vdW-DF-cx predicts that the (100) surface of LaRhNiSi2 [P4/nmm] (8.2 Å film) (remark: doubtful: it includes the strain energy of another functional's geometry) has a surface energy of 1.90 J/m².
SevenNet-0 (machine-learned potential) gives the (0001) surface of Pt2NiCu9 [P-3m1] (12.5 Å film) a surface energy of 1.30 J/m².
DFT (PBEsol) gives the (0001) face of V2WMo2 [R-3m, no. 166] (13.3 Å thick film) a surface energy of 3.40 J/m².
DFT (PBEsol) gives the (110) surface of LiO [Pnma] (7.9 Å film) a surface energy of 0.86 J/m².
r2SCAN meta-GGA predicts that the (110) surface of W5Mo [C2/m] (9.0 Å film) has a surface energy of 3.98 J/m².
DFT (PBEsol) predicts that the (001) face of Hf2Sb [I4/mmm, no. 139] (4.7 Å thick film) has a surface energy of 2.39 J/m².
PET-OMat-S (machine-learned potential) gives the (10-10) face of Hf6In2N [P-3m1, no. 164] (10.8 Å thick film) a surface energy of 1.35 J/m².
DFT (PBEsol) gives the (10-11) surface of Pt2Sn5 [R-3m] (7.8 Å film) a surface energy of 0.61 J/m².
DFT (PBEsol) predicts that the (100) surface of Au6Cu3Ga2 [P-1] (4.6 Å film) has a surface energy of 1.12 J/m².
r2SCAN meta-GGA gives the (10-10) face of CsRb3Au4 [R-3m, no. 166] (8.3 Å thick film) a surface energy of 0.23 J/m².
r2SCAN meta-GGA predicts that the (110) face of MgZr2Ti [P4/mmm, no. 123] (4.3 Å thick film) has a surface energy of 1.47 J/m².
DFT (PBEsol) predicts that the (10-10) face of Cs2PbF6 [P-3m1, no. 164] (11.1 Å thick film) has a surface energy of 0.15 J/m².